Calculated properties

## hexagonal Y2O2S [P-3m1], +2% biaxial strain in the (11-20) plane
PET-OMat-S (machine-learned potential) results
V/N: 17.0 Å3/atom